DFT results

Compound  Space group  System  Functional  Midgap formation energy [eV]
monoclinic As2Se2Te  C2/m  F incorporated on the Te sublattice (F(Te)), in the growth regime where the defect forms most readily  r²SCAN+rVV10 with HSE06 band edges  1.06